Computed values

Q: What does rev-vdW-DF2//r²SCAN+rVV10 give for Ti(NEtMe)4 adsorbed on hydroxylated α-Al2O3(0001), with 15.3 bridging OH per nm² (molecular adsorbate, areal density 0.73 nm⁻²) (remark: not checked against measurements)?
A: The ΔE_ads (negative means binding) is -0.84 eV.

Q: What does rev-vdW-DF2//r²SCAN+rVV10 give for EtCOOH adsorbed on dried amorphous SiO2, with strained, exposed Si and 1.4 free OH per nm² (coverage 0.69 per nm², intact) (remark: the same calculation in r2SCAN+rVV10 missed its lab check; one small patch, and a learned potential made the glass; the surface is metastable, as it has a lower form; at best metastable, as a reacted form is lower in r2SCAN+rVV10)?
A: The ΔE_ads (negative means binding) is -1.51 eV.

Q: What does r²SCAN+rVV10 give for trisilylamine adsorbed on bare Mo(110) (coverage 0.89 per nm², intact) (remark: this method missed its lab check; partly dissociated, with a bond stretched by over 18%; at best metastable, as a reacted form is lower in r2SCAN+rVV10)?
A: The ΔE_ads (negative means binding) is -5.99 eV.

Task: estimate the optB88-vdW//rev-vdW-DF2 result for cyclo-CH2CH2CH2CHCH adsorbed on W(110) (remark: the same calculation in rev-vdW-DF2 missed its lab check).
Answer: binding energy to the surface (negative if bound) -1.79 eV and ΔE_form (ref. CH4(g) and H2(g)) 3.01 eV

Q: What does rev-vdW-DF2//r²SCAN+rVV10 give for F2 adsorbed on Si(100)-(2×1), with one F on each dimer atom (coverage 0.85 per nm², intact) (remark: not checked against measurements; at best metastable, as a reacted form is lower in r2SCAN+rVV10)?
A: The ΔE_ads (negative means binding) is -0.17 eV.

Q: What does RPBE-D3//r²SCAN+rVV10 give for TiCl4 on fluorinated monoclinic HfO2(001) with F_br at 7.6 nm⁻² (molecular adsorbate, areal density 0.95 nm⁻²) (remark: not checked against measurements; one of several forms of this termination; the surface is metastable, as it has a lower form)?
A: The ΔE_ads (negative means binding) is -1.38 eV.

Task: estimate the rev-vdW-DF2//r²SCAN+rVV10 result for adsorbed PH3 on a bare monoclinic ZrO2 (-111) surface (molecular adsorbate, areal density 0.75 nm⁻²) (remark: not checked against measurements).
Answer: ΔE_ads (negative means binding) -0.63 eV

Q: What does r²SCAN+rVV10 give for InMe3 adsorbed on bare wurtzite ZnO(10-10) (molecular adsorbate, areal density 0.75 nm⁻²) (remark: not checked against measurements; partly dissociated, with a bond stretched by over 18%; at best metastable, as a reacted form is lower in r2SCAN+rVV10)?
A: The ΔE_ads (negative means binding) is -1.92 eV.

Q: What does optB88-vdW//rev-vdW-DF2 give for Ni(tmeda)Cl2 adsorbed on Al/Ni-terminated NiAl(110) precovered with 6.1 Cl per nm² (1.64 nm² cell, tmeda: tetramethylethylenediamine) (remark: the same calculation in rev-vdW-DF2 missed its lab check on clean surfaces; the search may have missed a lower arrangement of the layer)?
A: The binding energy to the surface (negative if bound) is -2.09 eV and the change in adsorbate binding energy from the clean surface (positive = weakened, negative = strengthened) is -0.32 eV.

Q: What does vdW-DF2 give for N2O on p(2×2)-O/Ir(111), 0.25 ML O in fcc hollows (molecular adsorbate, areal density 0.98 nm⁻²) (remark: not checked against measurements; at best metastable, as a reacted form is lower in r2SCAN+rVV10)?
A: The ΔE_ads (negative means binding) is -0.25 eV.

Q: What does rev-vdW-DF2 give for NiCp2 adsorbed on bare Rh(111) (molecular adsorbate, areal density 1.01 nm⁻²) (remark: the same calculation in r2SCAN+rVV10 missed its lab check; partly dissociated, with a bond stretched by over 18%; the clean slab may have lower forms)?
A: The ΔE_ads (negative means binding) is -3.56 eV.

Task: estimate the RPBE//rev-vdW-DF2 result for MeCpH adsorbed on Ru(0001) (MeCpH: 1-methylcyclopentadiene) (remark: the same calculation in rev-vdW-DF2 missed its lab check).
Answer: binding energy to the surface (negative if bound) -0.67 eV and ΔE_form (ref. CH4(g) and H2(g)) 6.46 eV

Task: estimate the ωB97M-V//r²SCAN+rVV10 result for InMe3 adsorbed on hydroxylated anatase TiO2(001), with 4.7 terminal OH per nm² (molecular adsorbate, areal density 0.78 nm⁻²) (remark: not checked against measurements; the real surface's reconstruction is left out).
Answer: ΔE_ads (negative means binding) -0.97 eV

Task: estimate the vdW-DF2 result for AlEt3 adsorbed on bare Co(0001) (molecular adsorbate, areal density 1.19 nm⁻²) (remark: the same calculation in r2SCAN+rVV10 missed its lab check; partly dissociated, with a bond stretched by over 18%; counts from the monomer, though the vapour can be largely dimers; at best metastable, as a reacted form is lower in r2SCAN+rVV10).
Answer: ΔE_ads (negative means binding) -0.62 eV